Computed values

* zinc-blende Si0.5Ge0.5, rhenium replacing silicon (Re_Si), ordered-alloy cell, N↑ − N↓ equivalent to 2 μB with defect charge +1 and 1 μB with defect charge 0: DD-r2SCAN mass-weighted atomic displacement between the relaxed +1 and 0 charge states 0.80 amu^½ Å, peak atomic displacement for the +1/0 charge-state pair 0.03 Å
* nonpolar layered hexagonal Al0.67Sc0.33N in which the layers are held flat, zinc substitutes for 6.25% of the cations and 2.08% of the nitrogen sites are left empty to compensate, 0 GPa, Al29Sc16Zn3N47 quasirandom supercell, single configuration: r²SCAN (remark: not checked against measurements) energy above the wurtzite phase 88.4 meV per formula unit
* amorphous GaZnO_x (Ga/Zn = 1/5), O atom (neighbours Ga at 1.83 Å (which has 3 O), Zn at 1.99 Å (4 O), Zn at 2.06 Å (4 O), Zn at 2.11 Å (4 O); 3.25 Å from the defect) at an O vacancy (charge +1; the missing O was bonded to 1 Ga and 3 Zn; nearest metals Ga at 1.8 Å, Zn at 2.3 Å, Zn at 2.3 Å, Zn at 2.4 Å and Zn at 3.5 Å): HSE06 on r2SCAN geometries (remark: not checked against measurements; a learned potential made the glass; this form is never the stable one in HSE06) contact hyperfine parameter for O-17 -28.8 MHz, smallest-magnitude principal value of the ¹⁷O hyperfine tensor -20.3 MHz, intermediate-magnitude principal value of the ¹⁷O hyperfine tensor -20.8 MHz, largest-magnitude principal value of the ¹⁷O hyperfine tensor -45.2 MHz
* amorphous InGaO_x (In/Ga = 1/1), O vacancy holding one H (charge 0; as H on metal; the missing O was bonded to 3 Ga; nearest metals Ga at 1.8 Å, In at 2.0 Å, Ga at 2.7 Å, Ga at 3.3 Å and Ga at 3.4 Å): r²SCAN (remark: not checked against measurements; a learned potential made the glass; this form is never the stable one in HSE06) overall ESR hyperfine broadening from In, Ga and H nuclei (standard deviation σ) 98.9 mT, root-mean-square width of the entire electron spin resonance spectrum arising from indium, gallium and hydrogen hyperfine interactions (neglecting the nucleus that broadens it most) 60.1 mT, spin delocalization (participation ratio, fraction of the ~180-atom cell) 0.044
* Y-substituted Pbca ZrO2 (antipolar orthorhombic), Y/(all cations) = 6.25%, compensating O vacancy site fraction = 1.56%, polar-phase (001) in-plane lattice, ε∥ = -1%, this phase in its lowest-energy epitaxial orientation, single quasirandom Zr30Y2O63 supercell: HSE06 on r2SCAN+rVV10 geometries (remark: not checked against measurements) energy difference from the polar Pca2_1 film, E − E_film(Pca2_1) -7.7 meV per formula unit
* HfO2(-111) (monoclinic, hydroxylated, 2.3 terminal OH nm⁻² + 2.3 bridging OH nm⁻²), C atom (in C9H17HfN2; bonded to 3 H and N; one of 4 alike) of the adsorbed product of the step O-H* + HfCp(NMe2)3 → O-Hf(C5H5)(NMe2)2* + HNMe2, adsorption density 0.76 nm⁻²: r2SCAN ΔSCF on r2SCAN+rVV10 geometries (remark: its lab check passed, but had no case like this; the product may have lower forms) C 1s core ionization energy (relative to the vacuum level of the surface with no adsorbate, calibrated using one experimental peak) 290.23 eV
* lone silver adatom on suspended monolayer 1H-MoSe2 with one oxygen dopant replacing an Se atom of the upper face: RPBE on r2SCAN+rVV10 geometries (remark: the same calculation in r2SCAN+rVV10 missed its lab check) Eb at the lowest-energy site, relative to the free atom (positive = bound) 0.10 eV, transition-state energy relative to the isolated atom, for passage through the sheet 4.34 eV, ΔE at the most stable site, relative to an adatom on the defect-free sheet 0.06 eV, energy at the top of the pass-through path measured from the adatom state on the pristine monolayer 4.50 eV
* amorphous oxide with a metal composition of In:Ga:Zn = 3:1:2, In atom (bonded to 6 O; to 5 O without the defect; 3.77 Å from the defect) at interstitial H (charge +1; as a hydroxyl; nearest metals In at 2.6 Å, In at 2.7 Å, Ga at 2.9 Å, In at 3.0 Å and Ga at 3.1 Å): HSE06 on r2SCAN geometries (remark: such values missed their lab check, which had only other elements; a learned potential made the glass) C_Q(¹¹⁵In) -447 MHz
* fluorine incorporated in place of oxygen in an amorphous Ga-Zn-O network (Ga-to-Zn ratio of 1 to 1), charge state +1, F⁻ ion bound to Ga (2.00 Å), Zn (2.03 Å) and Zn (2.06 Å): r²SCAN (remark: a learned potential made the glass) largest harmonic vibrational wavenumber with only the defect atoms free to move 377 cm-1, Bader charge of that F -0.79 e
* oxygen vacancy (V_O) close to the interface between amorphous SiO2 and amorphous InGaZnO4, a-InGaZnO4 side of interface 1, d = 1.3 Å: HSE (remark: one site in one model; one charge is only metastable; the glass itself may hold the carrier; a lower structure may be missing; this method missed its lab check) +2/+1 trap level above the valence band edge of amorphous InGaZnO4 3.45 eV, +2/0 trap level above the valence band edge of amorphous InGaZnO4 2.80 eV
* metallic silver (space group Fm-3m), suspended (110)-oriented film, 3.05 nm in thickness,, 21 monolayers, 300 K, transport along [1-10]: RPBE on rescaled r2SCAN geometries (remark: not checked against measurements) ballistic conductance per unit width 34.3 G₀/nm, ballistic conductance normalised to cross-sectional area 0.851 ×10¹⁵ S/m², ballistic conductance per unit area normalised by its bulk value 0.983, σ/σ_bulk in the constant relaxation time approximation with τ = τ_bulk 0.950
* carborundum (space group P63mc), As_Si at the C-core 90° Shockley partial in the basal plane, 4H polytype, Burgers vector 1/3⟨1-100⟩, line along ⟨11-20⟩, glide plane (0001), core structure: glide set, with the double-period reconstruction, one defect per 12.3 Å of line: r²SCAN (remark: this method missed its lab check in Si) defect–dislocation interaction energy, attraction counted as positive, Fermi energy 0.48 eV above the valence band edge 0.29 eV, defect–dislocation interaction energy, attraction counted as positive, Fermi energy 2.4 eV above the valence band edge 1.20 eV
* oxygen atom adsorbed on the clean (110) facet of IrO2, 0.83/nm² coverage: rev-vdW-DF2 (remark: the same calculation in r2SCAN+rVV10 missed its lab check; the thin slab distorts) Ead (negative values indicate attraction to the surface) -4.32 eV, adsorption energy relative to ½ O2 -1.23 eV
* the gas-phase dissociation BMe(OH2)⁺ → BMe + H2O⁺: ωB97M-V//ωB97X-D3(BJ) (remark: not checked against measurements) fragmentation energy at 0 K 6.15 eV
* gas-phase reaction CH3N(CH3)CHO → HN(CH3)2 + CO: transition-state theory on ωB97M(2)//PBE0-D3(BJ) with Lindemann falloff (remark: the same calculation in ωB97M-V missed its lab check on main-group rates) log10(k/s⁻¹) at 300 °C and 100 Pa N2 -16.9
* zinc-blende aluminium arsenide, indium replacing aluminum (In_Al), neutral, defect concentration 1 × 10²⁰ cm⁻³: r2SCAN + T-matrix and Boltzmann transport (remark: this method missed its lab check) average phonon-defect relaxation rate 1/τ at 0.5 THz, mass mismatch only 0.023 ns⁻¹, average phonon-defect relaxation rate 1/τ at 1 THz, mass mismatch only 0.48 ns⁻¹, average phonon-defect relaxation rate 1/τ at 1.5 THz, mass mismatch only 4.5 ns⁻¹, average phonon-defect relaxation rate 1/τ at 2 THz, mass mismatch only 43 ns⁻¹, average phonon-defect relaxation rate 1/τ at 3 THz, mass mismatch only 44 ns⁻¹, average phonon-defect relaxation rate 1/τ at 4 THz, mass mismatch only 29 ns⁻¹
* NiSi2 (space group Fm-3m), Ge migration by the vacancy mechanism, path: the lowest for long-range travel, on Si's site, paired with a vacancy of Si: RPBE (remark: not checked against measurements) migration energy barrier 1.25 eV, ΔVm (> 0 if the migration barrier rises under compression) 2.5 Å3, dE_m/dε for in-plane biaxial strain, (001) plane (ε > 0 in tension, min. over orientations) -39 meV/%, strain derivative of the migration barrier for biaxial strain in the (001) plane (tensile positive), maximum over orientations 13 meV/%, (∂Em/∂ε)_min over orientations, uniaxial stress along [100], tension positive -19 meV/%, max. dE_m/dε over orientations (uniaxial stress ∥ [100], tensile ε > 0) 12 meV/%
* the gas-phase ion-pair formation e⁻ + Rh(Me-amd)(cod) → Rh(cod)⁺ + Me-amd⁻ + e⁻, Me-amd: N,N'-dimethylacetamidinato, cod: 1,5-cyclooctadiene: r2SCAN-D4//ωB97X-D3(BJ) (remark: not checked against measurements) thermochemical threshold at 0 K 8.15 eV
* homogeneous gas reaction NbI5 + H → NbI4 + HI (abstraction by H): ωB97X-D3(BJ) Hirshfeld stockholder charge on the first product's niobium atom 0.40 e, distance between the newly bonded H and I atoms in the second product 1.61 Å, Mayer bond order of the new H-I bond in the second product 0.99
* a-InGaZnO4, O atom (bonded to 2 In, 1 Ga and 1 Zn at 1.88 to 2.23 Å), sample 2, generated by quenching, no defect introduced: LAK on r2SCAN geometries (remark: such values missed their lab check; a learned potential made the glass) electric quadrupole coupling constant C_Q of the O-17 nucleus -2.14 MHz
* the gas-phase dissociation Ru(EtCp)Me(CO)2⁻ → Ru(EtCp)(CO)2 + CH3⁻: ωB97M-V//ωB97X-D3(BJ) (remark: not checked against measurements) fragmentation energy at 0 K 2.34 eV
* monoclinic HfO2(001) on amorphous SiO2, O atom (bonded to 4 Hf at 2.09 to 2.44 Å; 2.7 Å from the defect's centre; 2.5 Å into the monoclinic HfO2 from the interface) at an O vacancy (charge -2; 1.8 Å into the monoclinic HfO2 from the interface) in a stack: HSE (remark: one small model of the interface) ground-state IAO charge of O -0.74 e
* single gas-phase pair of neutral B and Cd atoms, state: lowest found, energy reference: free atoms: scalar-relativistic LDA (remark: not checked against measurements) two-body interaction energy at 0.4 Å separation 943.7 eV, two-body interaction energy at 0.45 Å separation 692.5 eV, two-body interaction energy at 0.5 Å separation 522.5 eV, two-body interaction energy at 0.6 Å separation 304.3 eV, two-body interaction energy at 0.7 Å separation 176.1 eV, two-body interaction energy at 0.8 Å separation 104.1 eV
* decomposition of adsorbed CHC to adsorbed C2 and adsorbed H on the nitrogen-terminated (10-11) face of ε-TaN: harmonic transition-state theory on RPBE//rev-vdW-DF2 decadic logarithm of the forward rate coefficient in s⁻¹ at 200 °C 3.8, decadic logarithm of the forward rate coefficient in s⁻¹ at 300 °C 5.5, decadic logarithm of the forward rate coefficient in s⁻¹ at 400 °C 6.7, 300 °C reverse rate constant per site at unit coverages, log10(k/s⁻¹) 1.8
* CH3C(C)CH on the Al-terminated (110) surface of Al3Ti: rev-vdW-DF2 d_min(C–Al), adsorbate C to surface Al 1.97 Å, d_min(C–Ti), adsorbate C to surface Ti 2.21 Å, r_max(C–C), adsorbate-internal bonds 1.51 Å, longest C–H bond in the adsorbed species 1.11 Å
* beta-trisilicon tetranitride, platinum replacing silicon (Pt_Si), charge -3, spin 1/2, about C1 symmetry, nucleus: Pt with 4 N at 2.00 to 2.28 Å and 1 Si at 2.30 Å, part of the defect and with the most spin: r2SCAN on HSE06 geometries (remark: transition-metal guests' couplings missed their lab check; the orbital term is left out, and may be large; in a test radical the isotropic part was over 25% off the all-electron value) ¹⁹⁵Pt dipolar hyperfine constant A_dip (A∥ = A_iso + 2A_dip) 233 MHz
* Ir(MeCp) adsorbed on Ir(111) precovered with 5.0 O per nm², surface cell area 1.61 nm²: RPBE//rev-vdW-DF2 (remark: the same calculation in rev-vdW-DF2 missed its lab check on clean surfaces) formation energy relative to Ir(s), CH4(g) and H2(g) 6.87 eV
* boron nitride (space group F-43m), arsenic replacing boron (As_B), defect charge +2, concentration 1e20 cm⁻³, carrier-phonon scattering not included: HSE06 (partly with r2SCAN force constants) + T-matrix and Boltzmann transport (remark: the same calculation in r2SCAN missed its lab check on dopants that give free carriers; the defect's scattering is probably a little low; from a small supercell, whose images affect the defect strongly) 300 K lattice thermal conductivity with phonon MFPs boundary-limited to 20 nm 57.4 W/m-K, 300 K lattice thermal conductivity with phonon MFPs boundary-limited to 100 nm 138 W/m-K, 300 K lattice thermal conductivity with phonon MFPs boundary-limited to 1000 nm 234 W/m-K
* N on O's site in amorphous In-Ga oxide (In:Ga = 3:1), at an O site originally bonded to Ga at 1.91 Å, In at 2.20 Å, In at 2.21 Å, In at 2.33 Å: HSE (remark: a learned potential made the glass; not checked against measurements, and a related check on crystals missed; a single hole may be bound too weakly; one site in one model) effective correlation energy U_eff -1.33 eV
* wurtzite aluminium nitride (space group P63mc), arsenic replacing nitrogen (As_N), charge +3, spin 1/2, about C1 symmetry, nucleus: N with 4 Al at 1.83 to 1.92 Å, 3.19 Å from the atom with the most spin, mean of 2 alike: HSE smallest-magnitude principal value of the ¹⁴N hyperfine tensor 4.88 MHz, ¹⁴N HFC principal value Aii (second largest in magnitude) 4.91 MHz, principal ¹⁴N hyperfine coupling constant of largest magnitude 17.5 MHz, core polarisation term of the ¹⁴N isotropic HFCC -4.11 MHz
* amorphous SiN:H containing 20 at.% hydrogen (modeled as Si44N62H26), one H2O molecule, most stable site in a single supercell, center 2.05 Å from the nearest unperturbed host atom, shortest guest–host distance d(H–N) = 1.86 Å: rev-vdW-DF2 on r2SCAN+rVV10 geometries (remark: not checked against measurements; the glass is a bond-switching model; for the intact gas, which may also react with the glass) incorporation energy relative to the isolated gas species (negative if bound) -0.73 eV
* gaseous AlCl2(NH3), name: amminedichloroaluminium: CCSD(T)//ωB97X-D3(BJ) (remark: not checked against measurements) IP_vert 7.36 eV, adiabatic ionization potential 6.11 eV, EA_v 0.87 eV, adiabatic electron affinity for forming the anion as weakly bound fragments 1.41 eV, VDE of the anionic complex of weakly interacting fragments 3.14 eV